DFT results

compound; symmetry; case; functional; remark; result
TiV5; C2/m; -; MACE-MPA-0 (machine-learned potential); -; bulk modulus B_0 136 GPa
CuPdZn₂; P4/mmm; -; HSE03; -; calculated electronic band gap 0.0 eV
Ag₂MgZn₃; P6/mmm; -; PBEsol; without LO-TO splitting; highest phonon wavenumber at q = 0 (without LO–TO splitting) 269 cm^-1
ZrSi2; Cmcm; -3% biaxial strain in the (001) plane, other dimensions held; r2SCAN; -; "mean nearest-neighbor separation 2.537 Å; shortest Zr–neighbor distance in the first coordination shell 2.669 Å; longest Zr–X distance (X = first-shell neighbor) 2.891 Å"
Br₄I₂Rb₂Te; C2/m; -; HSE06; -; calculated lowest direct band-gap energy E_dir 2.613 eV
S₄SiTi; I4₁/amd; -; PBEsol; -; V/N 19 Å³ per atom
Ca3Ga2As4; C2/c; -; MACE-MPA-0 (machine-learned potential); -; V/N 25 Å³ per atom
AgHfVO5; C2/c; -; PBEsol; -; "a 7.764 Å; b 8.612 Å; c lattice constant 7.807 Å; crystal density 5.960 g/cm^3; mean nearest-neighbor separation 1.847 Å; angle β between the conventional lattice vectors a and c 117.0 deg"
S₃SeTiZr; Cm; -; HSE06; doubtful: it includes the strain energy of another functional's geometry; enthalpy of formation -1.5 eV per atom
AgCuS₄SiZn; I4̄; -; SOGGA11; -; calculated electronic band gap 1.1 eV
Mo3Co3Al2; R32; -; rev-vdW-DF2; -; calculated electronic band gap 0.0 eV
SiGe9; I-4m2; -0.8% uniaxial strain along [110]; LDA; -; V/N 21 Å³ per atom